Calculated properties

At the r²SCAN+rVV10 level, NH₃ on the fully Si–OH terminated Si(111) surface (adsorbed without dissociation, 0.87/nm²) (remark: an idealized termination) shows a min. d(H···N), H-bond with surface O-H as the donor of 1.61 Å and a largest change in N-H bond length on adsorption of 0.005 Å.
At the r²SCAN+rVV10 level, adsorption system of CH₃F on hydroxylated Al₂O₃(0001) (α phase), 15.3 bridging OH nm^-2 (adsorbed without dissociation, 0.73/nm²) shows a min. d(H···F), H-bond with surface O-H as the donor of 1.96 Å, a largest change in C-F bond length on adsorption of 0.020 Å and a largest change in C-H bond length on adsorption of -0.002 Å.
At the r²SCAN+rVV10 level, SiMe3(OH) adsorbed on α-cristobalite SiO2(101) with 4.9 single silanols per nm² (coverage 0.61 per nm², intact) shows a closest H···O hydrogen-bonding contact, surface O-H as donor of 1.77 Å, a largest change in Si-O bond length on adsorption of 0.030 Å and a largest change in O-H bond length on adsorption of 0.021 Å.
At the r²SCAN+rVV10 level, HF on F-terminated TiN(111), with a full F layer occupying the next N layer's sites (adsorbed without dissociation, 1.08/nm²) (remark: an idealized termination) shows a closest H···F hydrogen-bonding contact from adsorbate F-H to the acceptor F of 1.84 Å and a largest change in F-H bond length on adsorption of 0.006 Å.